Computed values

According to LDA (VWN), Ti2SiC in P4/mmm (remark: doubtful: it includes the strain energy of another functional's geometry) has a TiC–TiSi mixing energy (Fm-3m endmembers as reference) of 443.9 meV/atom.